Stillinger-Weber (force field) predicts that Zn6S4SeTe (P3m1, No. 156) has an elastic constant C44 of 27.95 GPa, a Poisson's ratio (Hill average) of 0.342, a longitudinal speed of sound in a polycrystal of 5.665 km/s, a transverse speed of sound in a polycrystal of 2.779 km/s and an elastic Debye temperature of 331.5 K.